Crystal & Case & Functional & Remark & Principal ¹⁹⁷Au hyperfine value (smallest in size) [MHz] & Principal ¹⁹⁷Au hyperfine value (middle in size) [MHz] & Principal ¹⁹⁷Au hyperfine value (largest in size) [MHz] & Core-polarization part of the isotropic ¹⁹⁷Au hyperfine coupling [MHz] \\
\hline
monoclinic HfO$_2$ & Au-on-Hf substitution ($\mathrm{Au_{Hf}}$), charge +2, spin 1/2, about C1 symmetry, nucleus: Au with 6 O at 1.96 to 2.07 Å, part of the defect, 2.86 Å from the atom with the most spin & HSE06 hybrid DFT & transition-metal guests' couplings missed their lab check & -3.05 & -3.27 & -3.49 & -0.11 \\